[r2SCAN+SOC] Mg1 O4 Sn2 Zn1 [P4/nmm], 4 GPa: hole mass (harmonic mean over directions) = 0.721 m_e
[PBEsol] InGa2AlO6 [R3], -1.5% uniaxial strain along [1-100] (remark: doubtful): hole mass (harmonic mean over directions) = 1.465 m_e
[WC] TiZrS4 [P3m1] (remark: doubtful: the gap is so narrow that the bands may be inverted): hole mass (harmonic mean over directions) = 0.541 m_e
[mBJ] yttrium niobate [Cmmm]: hole mass (harmonic mean over directions) = 2.721 m_e
[PBEsol] O6 Sn1 Sr1 Ti2 [P4/mmm], 4 GPa (remark: doubtful): hole mass (harmonic mean over directions) = 0.785 m_e
[PBEsol] YSc4InN6 [C2]: hole mass (harmonic mean over directions) = 0.443 m_e
[PBE+D4] Al1 Ga3 N4 [R3̄m] (remark: doubtful): hole mass (harmonic mean over directions) = 0.711 m_e
[r2SCAN] scandium tantalate [P4̄m2]: hole mass (harmonic mean over directions) = 1.206 m_e
[r2SCAN] O9 Pb3 Sn1 Ti2 [Pm] (remark: doubtful): hole mass (harmonic mean over directions) = 0.619 m_e
[PBE] O6 Sn2 Ti1 Zr1 [Pmm2], uniaxial [001] strain of +2% (remark: doubtful): hole mass (harmonic mean over directions) = 0.567 m_e
[PBEsol] Al1 In1 Mg1 O4 [R3m], uniaxially strained by +2.4% along [0001], zero transverse strain: hole mass (harmonic mean over directions) = 2.485 m_e, energy relative to the unstrained cell = 4.839 meV/atom, uniaxial stress, positive in tension = 6.057 GPa
[r2SCAN] Nb2 O10 Ta1 V1 [Pm], uniaxial [010] strain of +2%: hole mass (harmonic mean over directions) = 2.609 m_e, energy relative to the unstrained cell = 3.580 meV/atom, uniaxial stress, positive in tension = 4.469 GPa
[r2SCAN+rVV10] chalcopyrite CdGeP2 [I-42d]: hole mass (harmonic mean over directions) = 0.188 m_e
[PBE+D3(BJ)] InGa3Se3S [P3m1], at 2 GPa: hole mass (harmonic mean over directions) = 0.217 m_e
[mBJ] scheelite strontium tungstate [I4₁/a], uniaxial [001] strain of +2.4%: hole mass (harmonic mean over directions) = 2.946 m_e
[LDA] ZnAl2S4 [Fd-3m]: hole mass (harmonic mean over directions) = 0.598 m_e